1. model 2 of the a-SiO2/a-InGaZnO4 interface with a nearby oxygen vacancy, 2.9 Å from interface 1 in a-SiO2, coordinated by 2 Si: TASK (remark: one site in one model; a metastable level in HSE06; the defect moves or rebonds away from this site; includes a wider rearrangement of the stack; not converged with the cell's size; the same calculation in HSE06 missed its lab check) (+2/+1) charge transition level above the VBM of amorphous InGaZnO4 1.68 eV
2. missing O atom near the interface of amorphous Al2O3 with amorphous InGaZnO4, 3.2 Å from interface 1 in a-Al2O3, coordinated by 4 Al: HISS (remark: one site in one model; one charge is only metastable; the defect moves or rebonds away from this site; a lower structure may be missing; the same calculation in HSE06 missed its lab check) (+2/+1) charge transition level above the VBM of amorphous InGaZnO4 4.99 eV, (+2/0) charge transition level above the VBM of amorphous InGaZnO4 4.55 eV